Calculated properties

According to harmonic transition-state theory on RPBE//rev-vdW-DF2, the reaction MoO2(acac)2* → MoO2(acac)* + acac* on Mo(321) precovered with 5.4 CO per nm² (1.67 nm² cell, acac: acetylacetonate) (remark: the surface itself rearranges; the layer rearranges into a higher form than its reference, and a lower one may exist; DFT didn't follow the whole path; may be too fast, as any rise to the separated fragments isn't counted) has a lg(k_fwd/s⁻¹) at 200 °C of 3.5, a lg(k_fwd/s⁻¹) at 300 °C of 5.2, a lg(k_fwd/s⁻¹) at 400 °C of 6.4 and a log10 of the reactive sticking probability at 300 °C, assuming no blocking by the layer of -6.7.

According to hybrid DFT (HSE06), the Cl-Cl pair (ClO–ClO) in α-Al2O3 (space group R-3c) (charge +1, spin 1/2, about C1 symmetry, nucleus: O with 4 Al at 1.84 to 1.97 Å, 2.63 Å from the atom with the most spin) (remark: this charge is never the stable one) has a ¹⁷O A_iso of -122 MHz, an axial component of the ¹⁷O hyperfine tensor, (A∥ − A_iso)/2 of -11.5 MHz, an electric quadrupole interaction constant eQV_zz/h of O-17 of 2.05 MHz, an asymmetry parameter of the electric-field-gradient (EFG) tensor of 0.47, a Voronoi spin population of the atom of 0.095 electrons and an atomic s spin population ρs (PAW sphere) of 0.013 electrons.